Calculated properties

| Formula | System | Method | Remark | Ge···Se separation of the attacked centre and the leaving atom [Å] | Ge···Cl separation of the attacked centre and the guest molecule's Cl [Å] | Distance of the transferred hydrogen atom from the molecule's chlorine atom [Å] | Interatomic distance between the departing Se and the migrating H [Å] |
|---|---|---|---|---|---|---|---|
| glassy GeSe$_2$ | reaction Ge-Se + HCl → Ge-Cl + H-Se of one molecule with one Ge-Se bond, at one 2.44 Å bond picked for a low transition state, with the attacked Ge bonded to 2 Se, and the leaving Se to 2 Ge at an angle of 94° to the bond, with the molecule beside it, before it reacts | r²SCAN+rVV10 | a learned potential made the glass | 2.49 | 4.48 | 1.33 | 2.11 |